AlN(0001), with three F for every four top Al atoms, surface Al atom (bonded to 3 N, and to F of the adsorbate; 1.8 Å below the adsorbate-free surface's top heavy atom; one of 2 alike) beside intact adsorbed WF6, coverage 1.00 per nm² by r²SCAN+rVV10 (remark: the slab has an unscreened polarization field; a bond of the surface opens) → shortest Al–N bond length 1.85 Å, maximum bond distance r$_{max}$(Al–N) 1.88 Å, bond length between surface Al and adsorbate F 1.81 Å
4H-SiC, chromium dopant on a carbon site, 1 × 10²⁰ cm⁻³ neutral defects at C k sites of the 4H polytype, 2 unpaired electrons each, off-site Cr after relaxation (similar to a vacancy–interstitial pair), isotropic average by HSE06 (partly with r²SCAN force constants) + T-matrix and Boltzmann transport (remark: the same calculation in r2SCAN missed its lab check; leaves out scattering by the defect's spin or reorientation; from a small supercell, whose images affect the defect strongly) → κ$_{ph}$ at T = 200 K 269 W/(m·K), κ$_{ph}$ at T = 400 K 121 W/(m·K), κ$_{ph}$ at T = 600 K 83.8 W/(m·K)